DFT results

Crystal; Theory; Remark; Standard deviation among sites of the thermodynamic charge transition level (+1/-1) [eV]; Site-to-site standard deviation of the charge transition level ε(+1/-1) relative to the VBM [eV]
N_O in low-density a-InGaZnO4 (5.24 g/cm³); HSE06 hybrid DFT; "a learned potential made the glass; not checked against measurements, and a related check on crystals missed"; 0.23; 0.24